Simulation summary

Na₂ThSb₂ (P-3m1) by HSE06 -> electron effective mass 0.60 m_0
Sn₃As₄ (P-43m) by MACE-MPA-0+D3(BJ) (machine-learned potential) (remark: without LO-TO splitting) -> highest-frequency Γ mode without LO–TO splitting 210 1/cm
TaPt₆Ga (P4/mmm) by HSE06 -> C33 350.0 GPa, C44 117.1 GPa, Poisson's ratio (Hill) 0.324, polycrystalline P-wave velocity 4.492 km/s, polycrystalline transverse sound velocity 2.290 km/s, Debye characteristic temperature from elastic data 308.2 K
Sr₂NiWO₆ (I4/m), uniaxial [001] strain of +2%, laterally clamped by r2SCAN -> mean distance to the closest neighbouring atom 2.081 Å, minimum first-shell coordination distance d_min of O 1.924 Å, longest O–neighbour distance in the first coordination sphere 2.116 Å